Simulation summary

| Compound | Space group | System | Theory | Result |
|---|---|---|---|---|
| Au2Cd2ScY | P4/mmm, #123 | 1/1 superlattice | PET-OMat-S (machine-learned potential) | G_Hill 25.88 GPa; polycrystalline Young's modulus (Hill) 69.94 GPa; C11 94.29 GPa; C12 76.16 GPa; C13 60.02 GPa; C33 125.5 GPa |
| NbMnNi2 | I4/mmm | - | DFT-PBEsol | net magnetic moment μ 0.6 μB per atom |